r2SCAN+rVV10 gives Sn4AsTe2S [P2/m, no. 10] a field gradient Vzz (As) of 3.32 ×10²¹ V/m², a field gradient's asymmetry (As) of 0.76, a quadrupole coupling size (As) of 25.0 MHz, a highest NQR line (As) of 13.7 MHz, a field gradient Vzz (S) of -1.54 ×10²¹ V/m² and a field gradient's asymmetry (S) of 0.34.

DFT-r2SCAN predicts that ScPTe [Pnma] has a field gradient Vzz (Sc) of -0.51 ×10²¹ V/m², a field gradient's asymmetry (Sc) of 0.64, a quadrupole coupling size (Sc) of 2.70 MHz, a highest NQR line (Sc) of 0.553 MHz, a field gradient Vzz (P) of -10.4 ×10²¹ V/m² and a field gradient's asymmetry (P) of 0.54.